{"formula": "Ta₂SiO₆", "sg": "P4₂/mnm", "xc": "r2SCAN", "high-frequency dielectric constant ε_∞ (r2SCAN)": 7.04}
{"formula": "delafossite copper tantalum nitride", "sg": "R3̄m", "xc": "r2SCAN", "high-frequency dielectric constant ε_∞ (r2SCAN)": 13.37}
{"formula": "Mg₂Si₂As₃P", "sg": "C2", "xc": "r2SCAN", "high-frequency dielectric constant ε_∞ (r2SCAN)": 8.46}
{"formula": "BiMg₂BaSb", "sg": "P2/m", "xc": "r2SCAN", "high-frequency dielectric constant ε_∞ (r2SCAN)": 9.54}